| formula | space group | system | method | remark | result |
|---|---|---|---|---|---|
| diamond cubic Si | Fd-3m, no. 227 | (V_Si–B_Si) defect complex, charge 0, spin 1/2, about Cs symmetry, nucleus: Si with 4 Si at 2.34 to 2.38 Å, 5.94 Å from the atom with the most spin, mean of 2 alike | DD-PBE0 on HSE06 geometries | - | spin density integrated over the atom's Voronoi cell 0.025 electrons |
| monoclinic HfO2 | P21/c, no. 14 | (H_i–F_O) defect complex, charge -1, spin 1/2, on the O site with 3 Hf at a mean 2.08 Å, about C1 symmetry, nucleus: Hf with 7 O at 2.07 to 2.30 Å, 3.25 Å from the atom with the most spin | r²SCAN on HSE06 geometries | this charge is never the stable one | spin density integrated over the atom's Voronoi cell 0.194 electrons |
| 4H-SiC | - | (V_C–Si_C) defect complex, 4H polytype, charge +1, spin 1/2, on the quasi-cubic site of C and the quasi-cubic site of C, about C1 symmetry, nucleus: Si with 2 C at 1.89 Å and 2 Si at 2.20 to 2.56 Å, 3.2 Å from the atom with the most spin | DD-PBE0 on HSE06 geometries | - | spin density integrated over the atom's Voronoi cell 0.107 electrons |
| beta-Si3N4 | - | (V_N–Si_N) defect complex, charge -3, spin 1/2, on the N site with 3 Si at a mean 1.74 Å and the N site with 3 Si at a mean 1.74 Å, about C1 symmetry, nucleus: Si with 3 N at 1.74 to 1.79 Å and 1 Si at 2.20 Å, 4.74 Å from the atom with the most spin | HSE06 | - | spin density integrated over the atom's Voronoi cell 0.046 electrons; site-projected net spin of s character (PAW sphere) 0.012 electrons; PAW-sphere p spin population of the atom 0.011 electrons; d-orbital spin population in the atom's PAW sphere 0.001 electrons |